Simulation summary

Cs6ScS4 (space group P63mc) by r2SCAN+rVV10 -> formation energy -1.47 eV per atom
Sr₃YB₂₄ (space group Pmmm) by r²SCAN -> formation energy -0.52 eV per atom
Cs₂KHfOF₅ (space group I4mm) by r²SCAN -> formation energy -3.40 eV per atom
Rb₅Au₃O₂ (space group Pbam) by r2SCAN+rVV10 -> formation energy -0.79 eV per atom
VPdPt (space group Cmcm) by r²SCAN -> formation energy -0.48 eV per atom
CsNiPu2Se4 (space group Cmcm) by r2SCAN+rVV10 -> formation energy -1.53 eV per atom
BiCu₆O₈ (space group Fm3̄m) by r2SCAN+U -> formation energy -0.83 eV per atom
Sr₆Ir₂In (space group Immm) by r²SCAN -> formation energy -0.26 eV per atom
hexagonal CoNiP by r²SCAN -> formation energy -0.51 eV per atom
Ca2La3YTe6 (space group C2/m) by r2SCAN+rVV10 -> formation energy -1.79 eV per atom
WCoRh₂ (space group Amm2) by r²SCAN -> formation energy -0.15 eV per atom
NbNi2Pt8 (space group C2/m) by r²SCAN -> formation energy -0.31 eV per atom
Li₃ErY₂Te₆ (space group C2/m) by r2SCAN+rVV10 -> formation energy -1.52 eV per atom
GaVMoO6 (space group P42nm) by r2SCAN+U -> formation energy -2.18 eV per atom
YNiSn₄ (space group Cmmm) by r²SCAN -> formation energy -0.35 eV per atom
CsRbZrCl₆ (space group P3̄1c) by r2SCAN+rVV10 -> formation energy -2.29 eV per atom
Cu₁₀MgO₂(PO₄)₆ (space group P1̄) by r²SCAN -> formation energy -1.67 eV per atom
YCu₅Au₇ (space group Imm2) by r²SCAN -> formation energy -0.27 eV per atom
Ag₃OsI₂F₆ (space group C2/m) by r²SCAN -> formation energy -1.35 eV per atom
Sc4PdGa12 (space group Im-3m) by r²SCAN -> formation energy -0.55 eV per atom
TaNbMoCr (space group F4̄3m) by r²SCAN -> formation energy 0.01 eV per atom
NaAg2Br3 (space group I4/mmm) by r2SCAN+rVV10 -> formation energy -0.88 eV per atom
BaAl₃Ge₃ (space group Pm3̄n) by r²SCAN -> formation energy -0.28 eV per atom
Ta5Se8 (space group C2/m) by r²SCAN -> formation energy -0.86 eV per atom
Pd₆AuAl (space group P4/mmm) by r²SCAN -> formation energy -0.35 eV per atom
Sc₂Zn (space group Pnma) by r²SCAN -> formation energy -0.29 eV per atom
LaPt2AlSi (space group P4/nmm) by r²SCAN -> formation energy -1.21 eV per atom
Ba3Zn2Bi4 (space group C2/m) by r2SCAN+rVV10 -> formation energy -0.72 eV per atom
KMnBrCl₂ (space group P4/mmm) by r2SCAN+U+rVV10 -> formation energy -1.76 eV per atom
LiHoPtSn (space group F4̄3m) by r²SCAN -> formation energy -1.01 eV per atom
LiCu₂SbS₄ (space group I4̄2m) by r²SCAN -> formation energy -0.54 eV per atom
LaNiIrAl₅ (space group Imm2) by r²SCAN -> formation energy -0.75 eV per atom